Simulation summary

Calculations on amorphous HfO2 bearing 6.7 OH per nm², with adsorbed CH4 (0.84 intact molecules per nm²) with r2SCAN+rVV10 (remark: one small patch, and a learned potential made the glass) yield a shortest nonbonded distance from adsorbate H to surface Hf of 3.16 Å and a largest change in C-H bond length on adsorption of 0.004 Å.